Computed values

The (010) surface of CrGa2Sb2 (Ibam) (5.8 Å film) was studied in PBEsol, where its N(E) within ~0.2 eV of E_F equals 0.199 states/eV per atom and its largest on-site spin moment equals 1.970 μ_B.